{"formula": "reaction MoCp2* + O* → Mo(cyclo[CCHCHCHCH])(Cp)* + OH* on Mo(110)", "xc": "rev-vdW-DF2", "remark": "this method missed its lab check", "activation barrier from the separately adsorbed reactants [eV]": 1.49}